4H-SiC in P63mc, interstitial F next to interstitial F, 4H polytype, charge 0, C1 symmetry, atom: the defect's F nearest to C, with 1 C and 1 Si as neighbours; r2SCAN; Einstein frequency along the stiffest axis (all other atoms fixed) 691 cm^-1; middle principal Einstein frequency of the atom with the rest of the lattice held fixed 505 cm^-1; lowest vibrational wavenumber from the single-atom partial Hessian (all other atoms frozen) 183 cm^-1
β-Si3N4, defect pair of a vacancy on the nitrogen sublattice and a carbon dopant on a silicon site, charge -2, C1 symmetry, atom: the defect's C, with 2 N and 1 Si as neighbours; HSE06 at r2SCAN's lattice (remark: further local modes may be missing); Einstein frequency along the stiffest axis (all other atoms fixed) 891 cm^-1